Within hybrid DFT (HSE06), a complex of C incorporated on the Si sublattice and B incorporated on the Si sublattice in beta-Si3N4 (charge 0, spin 1/2, about C1 symmetry, nucleus: N with 3 Si at 1.75 to 1.76 Å, 2.78 Å from the atom with the most spin) is found to have an isotropic ¹⁴N hyperfine coupling a of 6.22 MHz, an axial ¹⁴N hyperfine coupling b (A∥ = a + 2b) of 3.95 MHz, a quadrupole coupling eQVzz/h of ¹⁴N of -1.95 MHz, a field-gradient asymmetry η of 0.22, a net spin on the atom (in its Voronoi cell) of 0.067 electrons and a net s spin on the atom (in its PAW sphere) of 0.003 electrons.
Within PBEsol on HSE06 geometries, Cl incorporated on the N sublattice in wurtzite AlN (charge +1, spin 1/2, about Cs symmetry, nucleus: N with 4 Al at 1.85 to 1.93 Å, 1.85 Å from the atom with the most spin, mean of 2 alike) is found to have an isotropic ¹⁴N hyperfine coupling a of 33.0 MHz, an axial ¹⁴N hyperfine coupling b (A∥ = a + 2b) of 1.93 MHz, a quadrupole coupling eQVzz/h of ¹⁴N of -0.28 MHz and a net spin on the atom (in its Voronoi cell) of 0.051 electrons.
A Ga self-interstitial in wurtzite GaN (charge +2, spin 1/2, about C3v symmetry, nucleus: N with 4 Ga at 1.93 to 1.95 Å, 5.85 Å from the atom with the most spin, mean of 3 alike) was studied in PBEsol on HSE06 geometries, where its isotropic ¹⁴N hyperfine coupling a equals 4.22 MHz, its axial ¹⁴N hyperfine coupling b (A∥ = a + 2b) equals 0.41 MHz and its net spin on the atom (in its Voronoi cell) equals 0.009 electrons.
A B self-interstitial in cubic BN (charge +2, spin 1/2, about C3v symmetry, nucleus: N with 4 B at 1.54 to 1.58 Å, 3.54 Å from the atom with the most spin, mean of 3 alike) was studied in hybrid DFT (HSE06) (remark: this charge is never the stable one), where its isotropic ¹⁴N hyperfine coupling a equals 5.43 MHz, its axial ¹⁴N hyperfine coupling b (A∥ = a + 2b) equals 0.23 MHz, its quadrupole coupling eQVzz/h of ¹⁴N equals 0.20 MHz, its field-gradient asymmetry η equals 0.56, its net spin on the atom (in its Voronoi cell) equals 0.004 electrons and its net s spin on the atom (in its PAW sphere) equals 0.002 electrons.
Within DD-PBE0 on HSE06 geometries, a complex of a Si-site vacancy and an O-on-N antisite defect in sinoite (Si2N2O) (charge -2, spin 1/2, about C1 symmetry, nucleus: N with 2 Si at 1.66 Å, with the most spin) is found to have an isotropic ¹⁴N hyperfine coupling a of 42.4 MHz, an axial ¹⁴N hyperfine coupling b (A∥ = a + 2b) of 34.4 MHz, a quadrupole coupling eQVzz/h of ¹⁴N of 4.73 MHz and a net spin on the atom (in its Voronoi cell) of 0.712 electrons.
Within PBEsol on HSE06 geometries, a complex of a H interstitial and N incorporated on the O sublattice in monoclinic Ga2O3 (charge +1, spin 1/2, on the O site with 3 Ga at a mean 1.87 Å, about C1 symmetry, nucleus: N with 3 Ga at 1.87 to 1.96 Å, part of the defect and with the most spin) (remark: this charge is never the stable one) is found to have an isotropic ¹⁴N hyperfine coupling a of 25.4 MHz, an axial ¹⁴N hyperfine coupling b (A∥ = a + 2b) of 37.2 MHz, a quadrupole coupling eQVzz/h of ¹⁴N of 3.42 MHz and a net spin on the atom (in its Voronoi cell) of 0.796 electrons.